{"formula": "Pd2CuAl", "sg": "Pmmm", "xc": "HSE06", "density of states within about 0.4 eV of the Fermi level [states/eV per atom]": 0.230}
{"formula": "Mo6MnTe6", "sg": "C2/m", "case": "neutral O in an interstitial position (O_i), 26-atom supercell", "xc": "rVV10", "remark": "not the ground state", "density of states within about 0.4 eV of the Fermi level [states/eV per atom]": 0.288, "spin polarisation near the Fermi level [%]": -33.88, "net spin moment of the cell [μB]": 9.512, "largest spin moment on one atom [μB]": 3.998}
{"formula": "CaZn3Al", "sg": "I4mm", "case": "Ni replacing Zn (Ni_Zn) (4-fold site), 1-in-15 replacement", "xc": "HSEsol", "density of states within about 0.4 eV of the Fermi level [states/eV per atom]": 0.339}
{"formula": "RuIrCu2Al8", "sg": "P422", "case": "Zn replacing Cu (Zn_Cu) (next to 8 Al and 2 Ru), 1-in-8 replacement", "xc": "r2SCAN+rVV10", "density of states within about 0.4 eV of the Fermi level [states/eV per atom]": 0.404}
{"formula": "Ti5O9", "sg": "P-1", "case": "Zr replacing Ti (Zr_Ti) (site 6 of 6), 1-in-10 replacement", "xc": "r2SCAN", "density of states within about 0.4 eV of the Fermi level [states/eV per atom]": 0.397, "spin polarisation near the Fermi level [%]": 67.37, "net spin moment of the cell [μB]": 3.997, "largest spin moment on one atom [μB]": 0.358}
{"formula": "SrPtZn", "sg": "P-6m2", "case": "In replacing Zn (In_Zn), 1-in-8 replacement", "xc": "r2SCAN", "density of states within about 0.4 eV of the Fermi level [states/eV per atom]": 0.399}
{"formula": "CsPdTe", "sg": "C2/m", "xc": "v2-sregTM", "density of states within about 0.4 eV of the Fermi level [states/eV per atom]": 0.414}
{"formula": "HfNb3V2N6", "sg": "P3m1", "case": "neutral N vacancy (Vac_N) (site 1 of 6), 48-atom supercell", "xc": "HSE06", "density of states within about 0.4 eV of the Fermi level [states/eV per atom]": 0.245}
{"formula": "PdSn4", "sg": "C2/m", "xc": "vdW-DF3-opt2", "density of states within about 0.4 eV of the Fermi level [states/eV per atom]": 0.457}
{"formula": "MAX-phase Nb2GaC", "case": "Mn replacing Nb (Mn_Nb), 1-in-16 replacement", "xc": "r2SCAN", "density of states within about 0.4 eV of the Fermi level [states/eV per atom]": 0.384, "spin polarisation near the Fermi level [%]": 0.34, "net spin moment of the cell [μB]": 2.579, "largest spin moment on one atom [μB]": 3.020}
{"formula": "W13Cr3", "sg": "Amm2", "case": "Ti substituting for W (site 2 of 7), 1 in 26", "xc": "PBEsol", "density of states within about 0.4 eV of the Fermi level [states/eV per atom]": 0.551}
{"formula": "HfTi2RuO8", "sg": "Pmmm", "case": "Zr replacing Ti (Zr_Ti) (site 2 of 2), 1-in-6 replacement", "xc": "PBEsol", "remark": "not the ground state; doubtful: the cell isn't fully relaxed", "density of states within about 0.4 eV of the Fermi level [states/eV per atom]": 0.271, "spin polarisation near the Fermi level [%]": -57.38, "net spin moment of the cell [μB]": 5.905, "largest spin moment on one atom [μB]": 1.174}
{"formula": "Y5PtSe4", "sg": "Fmmm", "case": "Te replacing Se (Te_Se) (site 1 of 2), 1-in-12 replacement", "xc": "r2SCAN", "density of states within about 0.4 eV of the Fermi level [states/eV per atom]": 0.529}
{"formula": "Y2CuSe", "sg": "R-3m", "xc": "r2SCAN+SOC", "density of states within about 0.4 eV of the Fermi level [states/eV per atom]": 0.697}
{"formula": "Y2Ir5P2", "sg": "P4/mmm", "case": "neutral P vacancy (V_P), 36-atom supercell", "xc": "r2SCAN", "density of states within about 0.4 eV of the Fermi level [states/eV per atom]": 0.468}
{"formula": "Ti2N2S", "sg": "P63/mmc", "case": "Sb replacing S (Sb_S), 1-in-6 replacement", "xc": "LDA", "density of states within about 0.4 eV of the Fermi level [states/eV per atom]": 0.186}
{"formula": "D022 VAl3", "sg": "I4/mmm", "case": "Au replacing vanadium (Au_V), 11.1% Au substitution", "xc": "HSE06", "remark": "doubtful: the average over energy may be far from the value at the Fermi level itself, and can even change the other way", "density of states within about 0.4 eV of the Fermi level [states/eV per atom]": 0.159}
{"formula": "Ti2Ir3Rh3", "sg": "P-6m2", "case": "neutral Ir on the Rh site (Ir_Rh), 24-atom supercell", "xc": "PBEsol", "density of states within about 0.4 eV of the Fermi level [states/eV per atom]": 0.832}
{"formula": "Cu5Si", "sg": "P-62m", "case": "neutral Si vacancy (V_Si), 36-atom supercell", "xc": "r2SCAN+D4", "density of states within about 0.4 eV of the Fermi level [states/eV per atom]": 0.288}
{"formula": "MgMo2Si2", "sg": "P4/mbm", "xc": "HSE06", "density of states within about 0.4 eV of the Fermi level [states/eV per atom]": 0.084}
{"formula": "BaCaZn", "sg": "P21/m", "xc": "vdW-DF-C09", "density of states within about 0.4 eV of the Fermi level [states/eV per atom]": 0.927}
{"formula": "CaMg3Zn8", "sg": "Cm", "case": "Cd replacing Mg (Cd_Mg) (next to 3 Ca, 1 Mg and 12 Zn), 1-in-9 replacement", "xc": "HSE06", "density of states within about 0.4 eV of the Fermi level [states/eV per atom]": 0.267}
{"formula": "SnSb11", "sg": "P3m1", "case": "neutral native Sb interstitial (Sb_i), 48-atom supercell", "xc": "revTPSS", "density of states within about 0.4 eV of the Fermi level [states/eV per atom]": 0.329}
{"formula": "Nb2W2S7Te", "sg": "P3m1", "case": "Sc substituting for W (site 2 of 2), 1 in 6", "xc": "rev-vdW-DF2", "density of states within about 0.4 eV of the Fermi level [states/eV per atom]": 0.527}
{"formula": "Ba2IrAgN", "sg": "P4/mmm", "xc": "PBEsol", "density of states within about 0.4 eV of the Fermi level [states/eV per atom]": 0.379}
{"formula": "Sc2IrPtIn4", "sg": "Amm2", "case": "neutral Sc vacancy (V_Sc) (next to 2 Ir), 24-atom supercell", "xc": "rMS-RPBEl", "density of states within about 0.4 eV of the Fermi level [states/eV per atom]": 0.487}
{"formula": "Sr2MgAg3Bi4", "sg": "P-4m2", "xc": "TASK", "density of states within about 0.4 eV of the Fermi level [states/eV per atom]": 0.108}
{"formula": "V8Rh", "sg": "I4/mmm", "case": "neutral vanadium vacancy (Vac_V) (next to 8 V), 27-atom supercell", "xc": "PBEsol", "density of states within about 0.4 eV of the Fermi level [states/eV per atom]": 1.139}
{"formula": "Zr3In", "sg": "I4/mmm", "case": "Na replacing Zr (Na_Zr) (site 1 of 2), 1-in-27 replacement", "xc": "PBEsol", "density of states within about 0.4 eV of the Fermi level [states/eV per atom]": 0.931}
{"formula": "Co2PtTe4", "sg": "I41/amd", "xc": "BEEF-vdW", "density of states within about 0.4 eV of the Fermi level [states/eV per atom]": 0.448}
{"formula": "La2ScPt4Ga3", "sg": "P-4m2", "case": "neutral Sc-on-Pt antisite (site 2 of 3), 30-atom cell", "xc": "HSE06", "density of states within about 0.4 eV of the Fermi level [states/eV per atom]": 0.521}
{"formula": "TaFePt14", "sg": "P4/mmm", "xc": "BEEF-vdW", "density of states within about 0.4 eV of the Fermi level [states/eV per atom]": 1.052, "spin polarisation near the Fermi level [%]": -4.67, "largest spin moment on one atom [μB]": 3.243}